formula; system; theory; remark; result
4-layer stack of InSe in AbbA BccB CbbC BaaB stacking; sites lettered from the bottom, anions in capitals; LDA; not checked against measurements; "change in average atomic-site electrostatic potential from layer 1 to layer 2 (numbered from the bottom up) 3.0 mV; change in average atomic-site electrostatic potential from layer 2 to layer 3 (numbered from the bottom up) 4.6 mV; change in average atomic-site electrostatic potential from layer 3 to layer 4 (numbered from the bottom up) -32.4 mV"
7-ML WSe₂ with AbA/BcB/CaC/AbA/BcB/CaC/AbA interlayer registry; sites lettered from the bottom, anions in capitals; r2SCAN+rVV10; not checked against measurements; "change in average atomic-site electrostatic potential from layer 1 to layer 2 (numbered from the bottom up) -40.4 mV; transferred electron density Δn from layer 1 (lower) to layer 2 (upper) 1.35 ×10¹² cm⁻²; change in average atomic-site electrostatic potential from layer 2 to layer 3 (numbered from the bottom up) -49.1 mV; transferred electron density Δn from layer 2 (lower) to layer 3 (upper) 1.46 ×10¹² cm⁻²; change in average atomic-site electrostatic potential from layer 3 to layer 4 (numbered from the bottom up) -49.6 mV; transferred electron density Δn from layer 3 (lower) to layer 4 (upper) 1.47 ×10¹² cm⁻²"
5-layer stack of WS2 in AbA BcB CbC AcA CbC stacking; sites lettered from the bottom, anions in capitals; optB86b-vdW; not checked against measurements; "change in average atomic-site electrostatic potential from layer 1 to layer 2 (numbered from the bottom up) -49.7 mV; change in average atomic-site electrostatic potential from layer 2 to layer 3 (numbered from the bottom up) 0.1 mV; change in average atomic-site electrostatic potential from layer 3 to layer 4 (numbered from the bottom up) 57.2 mV; change in average atomic-site electrostatic potential from layer 4 to layer 5 (numbered from the bottom up) -63.9 mV"
5-layer stack of MoS2 in AbA BcB AbA BcB CaC stacking; sites lettered from the bottom, anions in capitals; rev-vdW-DF2 with spin-orbit coupling; not checked against measurements; "change in average atomic-site electrostatic potential from layer 1 to layer 2 (numbered from the bottom up) -51.1 mV; change in average atomic-site electrostatic potential from layer 2 to layer 3 (numbered from the bottom up) 60.1 mV; change in average atomic-site electrostatic potential from layer 3 to layer 4 (numbered from the bottom up) -61.9 mV; change in average atomic-site electrostatic potential from layer 4 to layer 5 (numbered from the bottom up) -71.1 mV"
5-layer stack of BN in Ab Ba Ac Ca Ac stacking; sites lettered from the bottom, anions in capitals; HSE06 on r2SCAN+rVV10 geometries; not checked against measurements; "change in average atomic-site electrostatic potential from layer 1 to layer 2 (numbered from the bottom up) 23.2 mV; change in average atomic-site electrostatic potential from layer 2 to layer 3 (numbered from the bottom up) 115.1 mV; change in average atomic-site electrostatic potential from layer 3 to layer 4 (numbered from the bottom up) 2.5 mV; change in average atomic-site electrostatic potential from layer 4 to layer 5 (numbered from the bottom up) -21.9 mV"
4-layer stack of H-MoTe2 in AbA BcB CaC AbA stacking; sites lettered from the bottom, anions in capitals; rev-vdW-DF2; not checked against measurements; "change in average atomic-site electrostatic potential from layer 1 to layer 2 (numbered from the bottom up) -47.6 mV; change in average atomic-site electrostatic potential from layer 2 to layer 3 (numbered from the bottom up) -58.8 mV; change in average atomic-site electrostatic potential from layer 3 to layer 4 (numbered from the bottom up) -66.0 mV"
AbA BcB CaC AbA BcB CaC AbA BcB-stacked 8-layer MoSe₂; sites lettered from the bottom, anions in capitals; r2SCAN+rVV10; not checked against measurements; "change in average atomic-site electrostatic potential from layer 1 to layer 2 (numbered from the bottom up) -40.5 mV; transferred electron density Δn from layer 1 (lower) to layer 2 (upper) 1.41 ×10¹² cm⁻²; change in average atomic-site electrostatic potential from layer 2 to layer 3 (numbered from the bottom up) -49.5 mV; transferred electron density Δn from layer 2 (lower) to layer 3 (upper) 1.51 ×10¹² cm⁻²; change in average atomic-site electrostatic potential from layer 3 to layer 4 (numbered from the bottom up) -49.9 mV; transferred electron density Δn from layer 3 (lower) to layer 4 (upper) 1.51 ×10¹² cm⁻²"
stack of α-In2Se3 (fourfold side down), α-In2Se3 (fourfold side up) and α-In2Se3 (fourfold side down) (bottom to top) in AbBcA BaCcB CaAbC stacking; sites lettered from the bottom, anions in capitals; rev-vdW-DF2; not checked against measurements; "change in average atomic-site electrostatic potential from layer 1 to layer 2 (numbered from the bottom up) 38.4 mV; change in average atomic-site electrostatic potential from layer 2 to layer 3 (numbered from the bottom up) -30.3 mV"